First-principles data

Formula & Symmetry & Theory & Result \\
\hline
HfVInC & P-6m2 & r²SCAN & occupied In 5p band center relative to the Fermi level -3.07 eV; 2p-projected electron count per C site in the occupied bands 3.3; occupied C 2p band center relative to the Fermi level -4.04 eV \\
Bi$_2$La$_6$TeSe$_3$ & C2/m & r2SCAN+rVV10 & occupied Se 4p band center relative to the Fermi level -4.43 eV \\